Calculated properties

Compound; Space group; Case; Functional; Result
AlGeS3; R-3; -; HSE06 hybrid DFT; calculated band gap 2.78 eV
PdGe2; Pnnm; -; GGA-PBEsol; net moment 0.00 μB/atom
CsCuO; Cmcm; -; r2SCAN meta-GGA; mean electron mass 0.98 m_e
Cd(IO3)2; P21; -; r2SCAN meta-GGA; "largest piezoelectric shear coefficient 59.4 pC/N; largest coupling of a shear thickness vibration 28.5 %"
NbIO2F4; C2; -; r2SCAN+D4; volume 15.9 Å³/atom
HgBi4P2; C2/m; -; r2SCAN+rVV10; net moment 0.00 μB/atom
ThRhSb; Pnma; -; r2SCAN+rVV10; net moment 0.00 μB/atom
Zr(SeO3)2; P2_1; -; r2SCAN meta-GGA; net moment 0.00 μB/atom
Zr2Os; P-3m1; -; r2SCAN meta-GGA; "density 10.89 g/cm³; cohesive energy 6.81 eV/atom; states at Fermi level 0.601 per eV per atom"
Bi2InS4Cl; C2/m; -; HSE06 hybrid DFT; calculated least direct gap 2.46 eV
Zr5Ag4; I4/mmm; -; r2SCAN meta-GGA; "width of the hyperbolic range of photon energy 0.00 eV; chroma C* 2; lightness L* 79; redness a* 0.00; yellowness b* -2; least plasma energy over polarisations 2.87 eV"
sulvanite Cu3NbTe4; P-43m; temperature: 300; PET-OMAD; "lattice thermal conductivity in its best direction at 300 K by the Boltzmann equation in a learned potential 4.58 W/(m K); lattice thermal conductivity in its worst direction at 300 K by the Boltzmann equation in a learned potential 4.58 W/(m K); ratio of the best direction's lattice thermal conductivity to the worst's at 300 K by the Boltzmann equation in a learned potential 1.00; mean lattice thermal conductivity with one isotope of each element at 300 K by the Boltzmann equation in a learned potential 4.65 W/(m K); mean width of the phonons, as a share of their frequency, at 300 K by the Boltzmann equation in a learned potential 1.5 %; free path beyond which half of the heat is carried at 300 K by the Boltzmann equation in a learned potential 78.6 nm"
Bi2Sn2Te5; P-3m1; -; HSE06 with spin-orbit coupling; "band gap by HSE06 with spin-orbit coupling 0.10 eV; inversion energy by HSE06 (negative if inverted) -0.24 eV; topological band gap by HSE06 0.10 eV"
NaZr2TiN4; Cmmm; -; r2SCAN meta-GGA; "density 5.64 g/cm³; energy above competing phases 37 meV/atom; cohesive energy 6.18 eV/atom; states at Fermi level 0.17 per eV per atom"
Ba3Sc2O5Te; P4/mmm; -; r2SCAN meta-GGA; volume 19.1 Å³/atom
Tl2ThSnTe4; P2/c; -; r2SCAN+rVV10; energy of formation -0.76 eV/atom